First-principles data

Fe₃NS₂ (space group P1) by r²SCAN -> largest atomic moment 3.05 μB, magnetisation 0.00 T, lead of parallel spins over the best other order -403 meV per magnetic atom